Calculated properties

- TiCoZnSb2 (R3m): r2SCAN+rVV10 net spin moment 0.0 μB/atom
- monoclinic LiVO3: r2SCAN net spin moment 0.0 μB/atom
- MnZrO4 (I4_1md): r2SCAN net spin moment 0.0 μB/atom
- Cs2KMg3P3 (P4/nmm): r2SCAN+rVV10 net spin moment 0.0 μB/atom